DFT results

Compound; Theory; Remark; log₁₀ of the free-hole density n_h in cm⁻³; Acceptor binding energy [eV]; log10 of the number of compensating elementary charges per cm³; Chemical-potential supersaturation [eV]
4H-SiC crystal grown in hydrogen (10^−1 bar, 2200 °C, anion share 1) with Al incorporated at 10^18.3 cm⁻³; r²SCAN; hydrogen from H2 or its compound with the anion, whichever gives it the lower chemical potential; 17.67; 0.160; 13.88; -1.84